Computed values

When SnIn3Cu8 [R3m] is calculated with optB88-vdW (remark: doubtful: it includes the strain energy of another functional's geometry), the formation energy from the elements is 0.0 eV/atom.
We ran rSCAN on InHBr2 [I4/mcm] (remark: doubtful: it includes the strain energy of another functional's geometry) and found that its formation energy from the elements is -0.6 eV/atom.
We ran DFT (PBEsol) on Ca8Te3SeH8 [C2/m] and found that its formation energy from the elements is -1.1 eV/atom.
We ran GW (G0W0 from HSE06) on POCl3 [Pmn21] (at 3 GPa) and found that its strong-absorption onset (α = 10 μm⁻¹) is 8.717 eV, its optical reflectivity at a wavelength of 589 nm is 5.772 %, its optical constant n at 589 nm is 1.632, its k at 589 nm is 0.000, its optical constant n at 193 nm is 1.768 and its k at 193 nm is 0.000.
We ran DFT (r2SCAN) on SnZnCdO4 [Pmma] (-1% uniaxial deformation along [001]) and found that its strain energy is 0.519 meV/atom and its uniaxial tensile stress (negative in compression) is -1.219 GPa.
When Mn3P [Cmcm] (uniaxial ε_[010] = -2.4%, ε⊥ = 0) is calculated with DFT (PBEsol), the ⟨dNN⟩ is 2.225 angstrom, the smallest first-neighbour distance of manganese is 2.166 angstrom and the longest Mn–neighbour distance in the first coordination sphere is 2.649 angstrom.
When LaSnSbO6 [P-31m] is calculated with DFT (r2SCAN), the formation energy from the elements is -2.4 eV/atom.
When C24H28N2O4 [C2/c] (at 2 GPa) is calculated with rVV10, the calculated Eg is 1.4 eV.
When W2Ti [Fd-3m] is calculated with DFT (PBEsol), the calculated Eg is 0.0 eV.
We ran RPA@PBEsol on MnPdIrFe [I-4m2] (remark: doubtful: it includes the strain energy of another functional's geometry) and found that its formation energy from the elements is -0.2 eV/atom.
We ran HSEsol on C3H5N9 [P-1] (-3% biaxial strain in the (001) plane) and found that its calculated Eg (direct) is 4.734 eV.
We ran PET-OMAD-S+D3(BJ) (machine-learned potential) on Sn2Zr2S7Se [P3m1] (remark: without LO-TO splitting) and found that its ω_max(Γ) is 351 cm^-1.